Computed values

According to r²SCAN, Li4Si2S5O (Cm) (remark: doubtful) has a mean electron effective mass of 0.69 m_e.

At the optB86b-vdW level, tetragonal CsPbBr3 (-3% [001] uniaxial strain) shows a mean electron effective mass of 0.28 m_e.